Computed values

Q: What does PBE give for Sc<sub>2</sub>GeSiO<sub>7</sub> (Cm, #8) (remark: doubtful)?
A: The m<sub>h</sub>* (harmonic average over directions) is 3.090 m₀.

Task: estimate the r2SCAN+rVV10 result for a freestanding sheet of rucklidgeite (PbBi<sub>2</sub>Te<sub>4</sub>) (1-layer slab).
Answer: m<sub>h</sub>* (harmonic average over directions) 0.262 m₀